At the optB88-vdW//rev-vdW-DF2 level, AlH(CH$_{3}$)$_{2}$I* → Al(CH$_{3}$)$_{2}$I* + H* on the Al-terminated θ-CuAl$_{2}$(001) surface (remark: this method puts whole depositions too far uphill) shows a reaction energy (each species adsorbed separately) of 0.20 eV. According to LC-ωPBE-D3(BJ)/SMD//B3LYP-D4, the aqueous reaction HBr + Ti(OH)3(OTi(OH)3) → TiBr(OH)3 + Ti(OH)4 (undissociated molecules at 1 mol/L in pure water, no explicit solvent) (remark: checked against only a few measurements) has a Gibbs energy of reaction at 25 °C of -22.6 kJ/mol. At the ωB97X-D3(BJ) level, the transition state of the gas-phase protolysis Ir(EtCp)(cod) + CH3OH → Ir(CH3O)(cod) + EtCpH (singlet path; EtCpH: 1-ethylcyclopentadiene, cod: 1,5-cyclooctadiene) shows a Ir-C distance (breaking bond) of 2.29 Å, a Ir-C Mayer bond order (breaking bond) of 0.76, a H-O distance (breaking bond) of 1.35 Å, a H-O Mayer bond order (breaking bond) of 0.27, a Ir-O distance (forming bond) of 2.04 Å and a Ir-O Mayer bond order (forming bond) of 0.46. At the PBE0-D3(BJ) level, gaseous SnCl(NMe2)3 shows a Sn-Cl distance (centre to ligand) of 2.371 Å, a Sn-N distance (centre to ligand) of 2.006 Å, an intrinsic atomic orbital charge on the central Sn of 1.43 e and a Bader charge on the central Sn of 2.12 e. According to PBEsol, polar o-HfO$_{2}$ with 3.12% of the cations replaced by Sr and 1.56% of the O sites left vacant as compensation (stress-free cell, one SQS of composition Hf$_{31}$SrO$_{63}$, uniform +P to -P reversal, polar ↔ spacer layers) (remark: the same calculation in r2SCAN+rVV10 missed its lab check; another path to the same state is lower; real films switch at far lower fields) has an intrinsic coercive field from the path's steepest slope (forward) of 16.8 MV/cm and an intrinsic coercive field from the path's steepest slope (backward) of 14.9 MV/cm. According to harmonic transition-state theory on rev-vdW-DF2, the reaction SiH3SiH* → SiH3* + SiH* on Ru/Si-terminated CsCl-type RuSi(110) (remark: this method missed its lab check on barriers; a bond is so stretched that an adsorbate may be little more than its pieces) has a log10 of the forward rate constant in s⁻¹ (200 °C) of 6.0, a log10 of the forward rate constant in s⁻¹ (300 °C) of 7.2 and a log10 of the forward rate constant in s⁻¹ (400 °C) of 8.1. According to r²SCAN-D4//ωB97X-D3(BJ), the gas-phase dissociative electron attachment e⁻ + Se(NHMe)2 → Se(NHMe)⁻ + NHMe (remark: not checked against measurements) has a thermochemical threshold energy at 0 K of 0.60 eV. According to RPBE//rev-vdW-DF2, the reaction TiH(NH2)* → TiH* + NH2* on N/Ti-terminated TiN(100) (remark: this method puts whole depositions too far uphill) has a reaction energy (each species adsorbed separately) of 1.74 eV. At the HSE06-D3(BJ)//r²SCAN+rVV10 level, the reaction [C6H13S]* + Hf(NMe2)4 → NMe2* + [C6H13S]Hf(NMe2)3 (Hf(NMe2)4 = tetrakis(dimethylamido)hafnium) at a full inhibitor layer of hexanethiol (bound by HexSH + OH* → C6H13S* + H2O; 4.2 per nm²), less one molecule per cell, on amorphous HfO2 with 6.7 OH per nm² (1.19 nm² cell) (remark: not checked against measurements; one patch of a glass that a learned potential made; the separated products may be too high) shows a reaction energy (from the separated reactants to the separated products) of 0.10 eV. At the r2SCAN level, MoSi2 in I4/mmm (C11b structure) shows a lattice constant a of 3.202 Å and a lattice constant c of 7.817 Å. In the lab, MoSi2 (I4/mmm) shows a = 3.2, c = 7.86 Å (C11b). At the HSE06 on r²SCAN geometries level, an O atom (bonded to 3 In and 1 Zn at 1.97 to 2.29 Å) in amorphous InGaZnO4 (cooled at 3 K/ps) (defect-free, quenched sample 1) (remark: such values missed their lab check; a learned potential made the glass) shows a quadrupole coupling C_Q of ¹⁷O of 1.70 MHz. At the LC-ωPBE-D3(BJ)/SMD//B3LYP-D4 level, the wet-etch step in which H$_{3}$PO$_{4}$ in water breaks the Zr-O bond of the ZrO$_{2}$ cluster model Zr(OH)$_{3}$-OZr(OH)$_{3}$ (alternative path (not the lowest found) with the incoming ligand adding to the metal first, 3 extra explicit waters, 1 M etchant) (remark: this method missed its lab check; rough, as a constrained structure stands in for a saddle; the metal has fewer neighbors than in many solids, so may react far more easily than its film; the metal may hold too few waters; ωB97M-V's barriers on metals are below measured ones; forms with a further bridge, which can be much lower, were left out) shows a Gibbs energy barrier at 25 °C (largest rise from the reactants or any minimum reached first) of 68.6 kJ/mol. At the PBEsol ΔSCF on HSE06 geometries level, a Si atom (bonded to 1 H at 1.47 Å and 3 O at 1.62 to 1.64 Å; 3.6 Å into the amorphous SiO2 from the interface) in a stack of SiO2 on Si(001) under 1.5% biaxial tension (remark: atoms' shifts narrowly missed their lab check; one small model of the interface; the frozen core made Si's shifts 12% too large in test molecules; includes this model's interface dipole) shows a core-level Si 2p binding-energy shift (relative to the mean line inside the Si) of 3.44 eV, an initial-state part of the Si 2p shift (relative to the mean line inside the Si) of 1.14 eV and a final-state (screening) part of the Si 2p shift (relative to the mean line inside the Si) of 2.30 eV. At the transition-state theory on r²SCAN+rVV10 level, one N2 molecule in hydrogenated amorphous silicon carbonitride (SiCN:H) with 21% H (modelled as Si46N32C26H28) (at one cell's bottleneck, in a ring of 8 Si, 4 C and 4 N atoms, centred 1.53 Å from the nearest atom of the undisturbed glass, closest contact N to H 1.92 Å) (remark: not checked against measurements; the glass is a bond-switching model; for the intact gas, which may also react with the glass; uncertain by an order of magnitude or more; a real film may be far more permeable) shows a log10 of the permeability in mol/(m s Pa) (that cell's, dilute gas, 25 °C) of -44.1, a log10 of the permeability in mol/(m s Pa) (that cell's, dilute gas, 200 °C) of -33.5 and a log10 of the permeability in mol/(m s Pa) (that cell's, dilute gas, 400 °C) of -28.1. At the r²SCAN+rVV10 level, one Cs atom on free-standing pristine monolayer h-BN (at the transition state for passing through) shows a deformation energy of the sheet of 14.20 eV. According to ωB97M-V//ωB97X-D3(BJ), gaseous Mo(NtBu)2Me⁻ (anion of: bis(tert-butylimido)(methyl)molybdenum) (remark: a ground state's spin is unsure) has a ground-state spin multiplicity of 1.